Computed values

Within r²SCAN, Ti4MoNi in #123 is found to have a mass density of 6.25 g/cm^3.

Within r²SCAN, MgTi3Rh4 in #166 (remark: elastically unstable) is found to have a mass density of 8.17 g/cm^3.

SrTaO2N in #40 was studied in r²SCAN, where its mass density equals 8.00 g/cm^3.

Within r²SCAN+U, CsCuCrF6 in #74 (remark: elastically unstable) is found to have a mass density of 4.38 g/cm^3.

NiInO3 in #62 was studied in r²SCAN+U, where its mass density equals 7.24 g/cm^3.

Within r²SCAN, La5NiAg4 in #123 is found to have a mass density of 7.42 g/cm^3.

Within r²SCAN, Sr2MgPt3Sn4 in P-4m2 is found to have a mass density of 8.79 g/cm^3.

Y2CrN4 in #11 was studied in r²SCAN (remark: elastically unstable), where its mass density equals 5.09 g/cm^3.

Within r²SCAN, Ba2Sr6IrPd in #225 is found to have a mass density of 4.02 g/cm^3.

Sc4RuBi in C2/c was studied in r²SCAN (remark: elastically unstable), where its mass density equals 5.73 g/cm^3.

In9Sn2Bi in #123 was studied in r²SCAN, where its mass density equals 7.52 g/cm^3.

Within r²SCAN+U, Cu2Co3O8 in #2 is found to have a mass density of 6.12 g/cm^3.

Within r²SCAN, CuMg2F6 in P42/mnm is found to have a mass density of 3.81 g/cm^3.

Ba4InIr3O12 in C2/m was studied in r²SCAN, where its mass density equals 8.34 g/cm^3.

Ba2Ru3O9 in #197 was studied in r²SCAN, where its mass density equals 5.86 g/cm^3.

Within r²SCAN, Zr6Pd7Ga16 in #225 is found to have a mass density of 8.37 g/cm^3.

Within r²SCAN, Zr4FePd in P4/mcc (remark: elastically unstable) is found to have a mass density of 7.46 g/cm^3.

Within r²SCAN+rVV10, NaBaPS4 in #11 is found to have a mass density of 2.88 g/cm^3.

Within r²SCAN+rVV10, C10H10AgBF4N4S in #18 is found to have a mass density of 2.15 g/cm^3.

Within r²SCAN+U, InCr(BF4)2 in #12 is found to have a mass density of 3.18 g/cm^3.

Ba4CaZr5O15 in #83 was studied in r²SCAN, where its mass density equals 5.82 g/cm^3.

Y3ScMg2 in #123 was studied in r²SCAN, where its mass density equals 3.52 g/cm^3.

Within r²SCAN+U, Cs2NpBr6 in #225 is found to have a mass density of 4.65 g/cm^3.

Mn2VF8 in I-42m was studied in r²SCAN+U (remark: elastically unstable), where its mass density equals 4.21 g/cm^3.

Hf3Ti3NiSb2 in #189 was studied in r²SCAN, where its mass density equals 9.53 g/cm^3.

Ca2Mg(BO3)2 in #166 was studied in r²SCAN, where its mass density equals 3.18 g/cm^3.

Ca2YGa8 in Immm was studied in r²SCAN, where its mass density equals 5.30 g/cm^3.

Within r²SCAN, NiRhPdAl in #216 is found to have a mass density of 9.34 g/cm^3.

Within r²SCAN, AcMgH5 in #63 is found to have a mass density of 5.63 g/cm^3.

Within r²SCAN+U, RbMnHP3O10 in #5 is found to have a mass density of 2.93 g/cm^3.

BaLaAuTe2Se in #63 was studied in r²SCAN+rVV10, where its mass density equals 7.12 g/cm^3.

Y2Te2Se in #72 was studied in r²SCAN+rVV10, where its mass density equals 5.58 g/cm^3.